DFT results

Crystal	Symmetry	Functional	Formation energy from the elements [eV/atom]
Ag2MgPb	P63/mmc	LAK	0.17